Calculated properties

formula, space group, theory, remark, result
Li2FeSiO4, Pnma, r2SCAN+U, -, occupation n_3d per Fe atom 6.2; Fe 3d-band center vs. VBM (occupied states) -3.28 eV; occupation n_3p per Si atom 0.9; Si 3p-band center vs. VBM (occupied states) -5.49 eV; occupation n_2p per O atom 5.3; O 2p-band center vs. VBM (occupied states) -3.93 eV
La2AgMnSe5, #63, DFT (r2SCAN), -, electronic density of states at the Fermi level N(EF) 0.27 per eV per atom
Sr5Si6, #65, DFT (r2SCAN), -, reflectivity (450 nm) 38 %; reflectivity (550 nm) 31 %; reflectivity (633 nm) 28 %; reflectivity (650 nm) 28 %
Y2Cu2Se, R-3m, DFT (r2SCAN), -, reflectivity (450 nm) 25 %; reflectivity (550 nm) 30 %; reflectivity (633 nm) 59 %; reflectivity (650 nm) 61 %
Ti3TaMn8, #156, DFT (r2SCAN), "metallic, and in good metals electrons carry most of the heat", B/G ratio 0.90; longitudinal sound velocity vL 5.54 km s⁻¹; shear sound velocity 3.71 km s⁻¹; mean sound velocity vm 4.05 km s⁻¹; Debye characteristic temperature 498 K; κ_min 1.2 W m⁻¹ K⁻¹
Mg3IrGa3Ge2, #189, DFT (r2SCAN), -, imaginary part of the interband dielectric function at 0.5 eV 6.4; imaginary part of the interband dielectric function at 0.75 eV 5.9; imaginary part of the interband dielectric function at 1 eV 17; imaginary part of the interband dielectric function at 1.25 eV 20; imaginary part of the interband dielectric function at 1.5 eV 23; imaginary part of the interband dielectric function at 2 eV 21
Zr6Co2Ga, Immm, DFT (r2SCAN), -, mean Bader charge on zirconium atoms 0.92 e; mean Bader charge on cobalt atoms -1.95 e; mean Bader charge on gallium atoms -1.65 e
C9H14F5PSe, #2, hybrid DFT (HSE06), -, calculated minimum direct energy gap 3.95 eV; calculated fundamental gap including spin–orbit effects 3.92 eV
Hf3ZnIn2, #123, DFT (r2SCAN), -, ratio of absorption cross-section to particle volume for a small sphere suspended in water at wavelengths of 400 to 700 nm 15 μm²/μm³; ratio of absorption cross-section to particle volume for a small sphere suspended in water at wavelengths of 700 to 1350 nm 6.5 μm²/μm³
Hf6NiBi2, P-62m, DFT (r2SCAN), -, nickel electric field gradient (Vzz) 4.09 ×10²¹ V/m²; EFG asymmetry (Ni) 0.00; absolute value of eQV_zz/h at the nickel nucleus 16.0 MHz; highest nuclear quadrupole resonance frequency of nickel 8.02 MHz; bismuth electric field gradient (Vzz) -1.86 ×10²¹ V/m²; EFG asymmetry (Bi) 0.00
Cd2SbP2I, C2/c, r2SCAN+rVV10, -, mean Bader charge on cadmium atoms 0.62 e; mean Bader charge on antimony atoms 0.27 e; mean Bader charge on phosphorus atoms -0.48 e; mean Bader charge on iodine atoms -0.55 e
KAs4O6(N3), #191, DFT (r2SCAN), -, occupation n_3p per K atom 6.0; K 3p-band center vs. VBM (occupied states) -12.24 eV; occupation n_4s per As atom 1.4; As 4s-band center vs. VBM (occupied states) -7.77 eV; occupation n_4p per As atom 1.7; As 4p-band center vs. VBM (occupied states) -4.66 eV
Ca2NiPdZn, #44, DFT (r2SCAN), -, absolute value of eQV_zz/h at the nickel nucleus 17.6 MHz; highest nuclear quadrupole resonance frequency of nickel 9.32 MHz; palladium electric field gradient (Vzz) -12.8 ×10²¹ V/m²; EFG asymmetry (Pd) 0.69; absolute value of eQV_zz/h at the palladium nucleus 205 MHz; highest nuclear quadrupole resonance frequency of palladium 57.0 MHz
CdFeCr4S8, #216, hybrid DFT (HSE06), -, calculated minimum direct energy gap 2.06 eV
La2AgGa10, #139, DFT (r2SCAN), -, atomic volume 20.0 Å^3/atom
Na5Er4Si4O16F, #82, r2SCAN shifted to the HSE06 gap, 4f levels left out, photon energy hν at the 1 per micron onset of direct absorption 7.07 eV; calculated absorption onset relative to the band gap 0.34 eV; photon energy hν at the 10 per micron onset of direct absorption 7.88 eV; optical absorption coefficient for vertical transitions at a wavelength of 589 nm 0.00 per μm; theoretical maximum power conversion efficiency of a 0.5 μm thick solar cell from direct absorption 0.0 %